When ABC-type thermal ALD of Ru on Ru(0001) (A = Ru(CO)$_{5}$, B = NH$_{3}$, C = H$_{2}$) (doses: 10 Pa for 2 s then 100 Pa for 10 s then 100 Pa for 10 s, with 5 s purges) is calculated with a mean-field microkinetic model on r²SCAN+rVV10//rev-vdW-DF2 (worse than guessing on published processes) (remark: this model missed its lab check; the model has no sink for the precursor's carbon, so any that stays limits growth; unlimited, CVD-like growth from an endless supply of gas, with solid C favoured), the net growth per cycle (GPC) of Ru at 200 °C is 100 atoms/nm² and the net growth per cycle (GPC) of Ru at 300 °C is 22000 atoms/nm².